Computed values

Compound	Symmetry	Case	Method	Remark	Result
WN	Pm-3m	Mg on W's site, rich limits set by the pure elements or spontaneous vacancies, ignoring other compounds	optB86b-vdW on r2SCAN geometries	not checked against measurements	heat of solution of bulk magnesium at the W-rich limit 1.19 eV; heat of solution of bulk magnesium at the N-rich limit 0.10 eV
Si2Ta	P6_222, No. 180	interstitial boron atom (B_i), most stable site, B next to 4 Si and 4 Ta, B taken from B2H6 with release of H2	r2SCAN	not checked against measurements	E_sol (no ZPE) 1.72 eV; dissolution energy including zero-point vibrational energy 1.39 eV
an extra Rh atom in amorphous SiO2 of low density	-	charge +1, Fermi level at mid-gap, mean over cells' lowest sites	r2SCAN+rVV10 on r2SCAN geometries	not checked against measurements; the glass is a bond-switching model	incorporation energy with respect to bulk Rh 3.71 eV; insertion energy relative to an isolated Rh atom -2.07 eV
interstitially incorporated La in amorphous MgAl2O4	-	charge +3, Fermi level at mid-gap, mean over cells' lowest sites	PBEsol on r2SCAN geometries	not checked against measurements; a learned potential made the glass	incorporation energy with respect to bulk La -3.36 eV; insertion energy relative to an isolated La atom -8.10 eV
Si2Ti	Cmcm, No. 63	calcium substituting for titanium (CaTi), rich limits set by the pure elements or spontaneous vacancies, ignoring other compounds	r2SCAN	not checked against measurements	heat of solution of bulk calcium at the Ti-rich limit 2.31 eV; heat of solution of bulk calcium at the Si-rich limit 0.90 eV
RhAl	Pm-3m	Y on Al's site, rich limits set by the pure elements or spontaneous vacancies, ignoring other compounds	PBEsol on r2SCAN geometries	not checked against measurements	heat of solution of bulk yttrium at the Rh-rich limit -0.67 eV; heat of solution of bulk yttrium at the Al-rich limit 1.27 eV
added Ru atom in a-SiCN:H (H content 21 at.%)	-	charge 0, mean over cells' lowest sites	PBEsol on r2SCAN geometries	not checked against measurements; the glass is a bond-switching model; charge or spin leaves the guest in some cells; an electronic state is unsure; the guest binds to a flaw of the glass in some cells; the glass settled further in some cells; this method may prefer other sites	incorporation energy with respect to bulk Ru 0.88 eV
RuSi	Pm-3m	Ag on Si's site, rich limits set by the pure elements or spontaneous vacancies, ignoring other compounds	RPBE on r2SCAN geometries	not checked against measurements; may not be converged with the cell's size	heat of solution of bulk silver at the Ru-rich limit 1.79 eV; heat of solution of bulk silver at the Si-rich limit 2.27 eV
AlCTa2	P6_3/mmc, No. 194	interstitial boron atom (B_i), most stable site, B takes a site of C and pushes that atom out, B next to 6 Ta, host C displaced off the lattice sites, B taken from α-rhombohedral B	PBEsol on rescaled r2SCAN geometries	not checked against measurements; the lowest interstitial has a host atom off its site, which may take a high barrier to reach; in the undisturbed crystal it would dissolve less, bind to vacancies more strongly and perhaps move faster	E_sol (no ZPE) 1.17 eV
interstitially incorporated Ni in amorphous MgSiO3	-	charge +1, Fermi level at mid-gap, mean over cells' lowest sites	PBEsol on r2SCAN geometries	not checked against measurements; a learned potential made the glass; the glass settled further in some cells	incorporation energy with respect to bulk Ni 1.73 eV; insertion energy relative to an isolated Ni atom -3.73 eV
NbSi2	P6_222, No. 180	interstitial titanium atom (Ti_i)	PBEsol on r2SCAN geometries	not checked against measurements	heat of solution of Ti from bulk titanium 3.87 eV
V2N	P-31m	Mo on V's site, rich limits set by the pure elements or spontaneous vacancies, ignoring other compounds	r2SCAN	not checked against measurements	heat of solution of bulk molybdenum at the V-rich limit 1.22 eV; heat of solution of bulk molybdenum at the N-rich limit -0.42 eV